Calculated properties

HSE06 on r²SCAN geometries predicts that an In atom (bonded to 5 O; 3.40 Å from the defect) at interstitial H (charge -1; as H on metal; nearest metals Zn at 1.6 Å, Zn at 2.0 Å, Zn at 2.6 Å, Ga at 3.1 Å and Ga at 3.2 Å) in amorphous InGaZnO4 of low density (5.53 g/cm³) (remark: such values missed their lab check, which had only other elements; a learned potential made the glass; usually not the lowest form at this charge) has a ¹¹⁵In nuclear quadrupole coupling constant (C_Q) of 125 MHz.

r²SCAN+rVV10//rev-vdW-DF2 gives the step in which adsorbed N2H4 and adsorbed F react to give adsorbed NH2NH and adsorbed HF on Mo(110) (remark: the same calculation in rev-vdW-DF2 missed its lab check; a lower minimum lies just before the saddle) an ETS − EIS, with the reactants adsorbed separately as the initial state of 0.85 eV.

RPBE on rescaled r²SCAN geometries gives cleavage on the (100) plane of RuSi (ruthenium monosilicide) (space group Pm-3m, cubic) (with a stepped cut in a cell of 4.12 × 4.12 Å) (remark: not checked against measurements; may be of another magnetic state) a relaxed cleavage energy (sum over both faces, most stable structure found in r2SCAN) of 3.24 J m-2.

DFT (r2SCAN) predicts that an oxygen vacancy (VO) in sinoite (disilicon dinitride oxide) (in its lowest form at each charge) (remark: the supercell may bias an open shell's anisotropy; not checked against measurements) has a slope of defect formation energy vs. (001) biaxial tensile strain, charge state -1, Fermi level at VBM of 140 meV/% and a ∂E_form/∂ε for [100] uniaxial loading with free lateral relaxation, tensile strain positive, charge -1, Fermi energy at the VBM of 122 meV/%.

ωB97M-V/SMD//B3LYP-D4 with no outer waters gives the monocation [Ni(CN)(H2O)5]⁺ in water solution (octahedral, triplet, ligand bound by 1 C; ligand, in any protonation state: cyanide) an IAO charge on Ni of 1.35 e, a CN ligand group charge from intrinsic atomic orbital analysis of -0.80 e, an IAO group charge averaged over the water ligands of 0.09 e, an intrinsic atomic orbital (IAO) charge of the most positive hydrogen of 0.433 e and an electron spin population at the nickel centre of 1.76.

HSE06-D3//r²SCAN+rVV10 predicts that Pt(MeCp)Me3 adsorbed on bare Si(100), with buckled dimers (p(2×2)) (coverage 0.85 per nm², reacted: split into PtC8H13 (on Si) and CH3 (on Si), 4 Pt-C bonds opened) (remark: the same calculation in r2SCAN+rVV10 missed its lab check; other products may be lower) has an E_ads for reactive adsorption from the gas phase (negative if exothermic) of -4.42 eV.

DFT (r2SCAN) gives a Ga atom (bonded to 4 O; 3.77 Å from the defect) at an O vacancy holding one H (charge +1; as H on metal; the missing O was bonded to 1 In and 2 Ga; nearest metals Ga at 1.9 Å, Ga at 1.9 Å, In at 2.7 Å, Zn at 3.4 Å and In at 3.5 Å) in In-Ga-Zn oxide (amorphous, 1:3:2 metal atomic ratio) (remark: not checked against measurements; a learned potential made the glass; without the cell's charged background, about 0.2 eV higher per unit of positive charge; with the core hole its sign may differ) a Ga 1s XPS binding energy shift (initial-state approximation) referenced to the mean of all Ga sites in the defect-free film of 0.34 eV and an initial-state chemical shift of the Ga 1s XPS binding energy from the same atom's defect-free value of 0.04 eV.

r²SCAN-D4/SMD//B3LYP-D4 gives Zr–O bond cleavage in Zr(OH)3-OZr(OH)3 (a cluster model of ZrO2) by Cl⁻ in aqueous solution (3 further explicit waters, etchant at 1 mol/L, a path on which the metal first binds the new group) (remark: this method missed its lab check; the change with temperature is unreliable; the metal has fewer neighbors than in many solids, so may react far more easily than its film; the metal may hold too few waters; ωB97M-V's barriers on metals are below measured ones; forms with a further bridge, which can be much lower, were left out) a log10 of the per-bond transition state theory rate in s⁻¹ at 80 °C in 1 M etchant of 5.8.